DFT results

crystal	symmetry	method	softest optical mode frequency at q = 0 (negative if unstable) [cm^-1]
AlCd<sub>7</sub>	Fm-3m, No. 225	PET-OMat-S (machine-learned potential)	31.02